First-principles data

Ni4S5F3 (Imm2) by DFT (PBEsol) → N(E) within ~0.4 eV of EF 0.449 states/eV per atom, DOS spin polarization near EF -42.25 %, largest atomic spin magnetic moment 1.182 μ_B
Ti3NbO8 (C2/m, no. 12), biaxially strained by -3% in the (001) plane by DFT (PBEsol) (remark: doubtful) → N(E) within ~0.4 eV of EF 0.326 states/eV per atom
Sn3Cu5Au4 (P3m1, no. 156) by DFT (PBEsol) → N(E) within ~0.4 eV of EF 0.258 states/eV per atom
Hg13Fe (C2/m, no. 12) by r2SCAN meta-GGA → N(E) within ~0.4 eV of EF 0.304 states/eV per atom, DOS spin polarization near EF -20.13 %, largest atomic spin magnetic moment 3.003 μ_B